First-principles data

Within r²SCAN+rVV10 with HSE06 band edges, Pn-3m SiC2N4(111) on Fm-3m ZrO2(111) is found to have a ΔE_v (SiC2N4 relative to ZrO2) of 1.05 eV and a ΔE_c (SiC2N4 relative to ZrO2) of 1.62 eV.